Computed values

Task: estimate the r²SCAN result for Sn4As3 (No. 166).
Answer: D_calc 6.53 g/cm^3, energy above the convex hull of competing phases 14 meV per atom, cohesive energy (E_coh) 3.15 eV per atom and density of states at the Fermi energy 0.28 per eV per atom

Task: estimate the r2SCAN+rVV10 result for r-boron monosulfide (No. 166).
Answer: D_calc 2.59 g/cm^3 and cohesive energy (E_coh) 5.18 eV per atom

Q: What does r2SCAN+rVV10 give for KSrPS4 (Pnma)?
A: The D_calc is 2.63 g/cm^3, the energy above the convex hull of competing phases is -17 meV per atom and the cohesive energy (E_coh) is 4.04 eV per atom.

Q: What does r²SCAN give for Pr2CoScO6 (P21/c)?
A: The D_calc is 6.73 g/cm^3 and the energy above the convex hull of competing phases is -6 meV per atom.

Task: estimate the rev-vdW-DF2 result for TaHS2 (No. 194).
Answer: D_calc 6.73 g/cm^3 and energy above the convex hull of competing phases -86 meV per atom

Q: What does r²SCAN give for RbWO3F (Cm)?
A: The D_calc is 5.82 g/cm^3 and the cohesive energy (E_coh) is 5.61 eV per atom.

Q: What does r2SCAN+rVV10 give for rubidium tetrafluoroaluminate (No. 123)?
A: The D_calc is 3.79 g/cm^3, the energy above the convex hull of competing phases is 7 meV per atom and the cohesive energy (E_coh) is 5.05 eV per atom.

Task: estimate the r²SCAN result for MgZnPI (No. 33).
Answer: D_calc 3.46 g/cm^3, energy above the convex hull of competing phases 89 meV per atom and cohesive energy (E_coh) 2.63 eV per atom

Q: What does r²SCAN give for magnesium orthotitanate (No. 160)?
A: The D_calc is 3.56 g/cm^3, the energy above the convex hull of competing phases is 58 meV per atom and the cohesive energy (E_coh) is 5.89 eV per atom.
In the lab, Mg2TiO4 (Fd-3m) shows a density of 3.52 g/cm³ (single crystal, synthetic octahedral crystals, specific gravity).

Task: estimate the r²SCAN result for defect chalcopyrite cadmium gallium selenide.
Answer: D_calc 5.16 g/cm^3, energy above the convex hull of competing phases -19 meV per atom and cohesive energy (E_coh) 3.16 eV per atom
When it is measured, the density is 5.32 g/cm³ (defect chalcopyrite).

Task: estimate the r2SCAN+rVV10 result for Sn3Bi2Sb6 (No. 166).
Answer: D_calc 7.40 g/cm^3, energy above the convex hull of competing phases 20 meV per atom, cohesive energy (E_coh) 2.92 eV per atom and density of states at the Fermi energy 0.20 per eV per atom

Q: What does r2SCAN+rVV10 give for LaCu6O (No. 63)?
A: The D_calc is 7.72 g/cm^3, the energy above the convex hull of competing phases is 139 meV per atom, the cohesive energy (E_coh) is 4.66 eV per atom and the density of states at the Fermi energy is 0.27 per eV per atom.

Task: estimate the r²SCAN result for YPtIn (P-62m).
Answer: D_calc 10.18 g/cm^3, energy above the convex hull of competing phases -73 meV per atom, cohesive energy (E_coh) 5.19 eV per atom and density of states at the Fermi energy 0.82 per eV per atom

Q: What does r²SCAN give for CaBeC (No. 194)?
A: The D_calc is 2.74 g/cm^3, the cohesive energy (E_coh) is 4.50 eV per atom and the density of states at the Fermi energy is 0.099 per eV per atom.

Q: What does r²SCAN give for CsWO3F (No. 1)?
A: The D_calc is 6.40 g/cm^3 and the cohesive energy (E_coh) is 5.61 eV per atom.

Q: What does r2SCAN+rVV10 give for LaPSeS3 (No. 110)?
A: The D_calc is 3.73 g/cm^3, the energy above the convex hull of competing phases is 12 meV per atom and the cohesive energy (E_coh) is 4.55 eV per atom.